crystal, symmetry, theory, result
H6 Ir1 Li3, "Pnma, orthorhombic", DFT-r2SCAN, mean Bader charge (Li) 0.89 e; mean Bader charge (Ir) -0.12 e; mean Bader charge (H) -0.43 e
As1 Cd3 Cl1 I2, "Pm, monoclinic", r2SCAN+rVV10, electron density of states mass 0.17 m_e; effective density of conduction states at 300 K 1.8e+18 per cm³; distance to the next conduction band 1.02 eV; hole mass 0.43 m_e; hole density of states mass 0.94 m_e; effective density of valence states at 300 K 2.3e+19 per cm³
C2H5O5P, "P2_12_12_1, orthorhombic", r2SCAN+rVV10, "electrons per atom (filled shells, O 2p) 4.9; band centre from the valence band top (filled shells, O 2p) -2.93 eV"
Ba1 La1 O6 Ru1 Zn1, "I-4, tetragonal", DFT-r2SCAN, electron density of states mass 4.3 m_e; effective density of conduction states at 300 K 2.2e+20 per cm³; distance to the next conduction band of its spin 0.08 eV; hole mass 4.5 m_e; hole density of states mass 4.3 m_e; effective density of valence states at 300 K 2.3e+20 per cm³
Ba1 Se3 Te1, "Pnma, orthorhombic", r2SCAN+rVV10, nearest neighbours (Te–Se) 2.53 Å; nearest neighbours (Ba–Se) 3.37 Å
Ba2 Pd1 S6 U1, "C2/m, monoclinic", r2SCAN+rVV10, mean electron mass 4.40 m_e
As1 Ti3, "P4_2/n, tetragonal", DFT-r2SCAN, bulk modulus 139 GPa
Hf2 Mn1 Ru1, "Fm-3m, cubic", DFT-r2SCAN, wavelength (dip in reflectance) 620 nm; reflectance (dip in reflectance) 47 %